Computed values

* Li3CuAl5 (P-3m1): DFT-r2SCAN α<sub>sol</sub> (flat surface) 29 %, Q<sub>LSP</sub> (−ε′/ε″) at 300 nm 1.20, reflectance R at λ = 300 nm 67 %, luminous transmittance in daylight (10 nm film) 14 %, variation of reflectance R with polarisation at 300 nm 4 points, intermediate-to-maximum principal plasma frequency ratio 0.94
* RbRh<sub>2</sub>As<sub>2</sub> (I4/mmm): r²SCAN+rVV10 α<sub>sol</sub> (flat surface) 61 %, Q<sub>LSP</sub> (−ε′/ε″) at 633 nm 0.00, reflectance R at λ = 633 nm 34 %, luminous transmittance in daylight (10 nm film) 33 %, variation of reflectance R with polarisation at 633 nm 2 points, average interband ε<sub>2</sub> from 800 to 2500 nm 8.2
* Zr<sub>2</sub>BBr<sub>2</sub> (P-3m1): DFT-r2SCAN α<sub>sol</sub> (flat surface) 64 %, Q<sub>LSP</sub> (−ε′/ε″) at 633 nm 0.00, reflectance R at λ = 633 nm 34 %, luminous transmittance in daylight (10 nm film) 71 %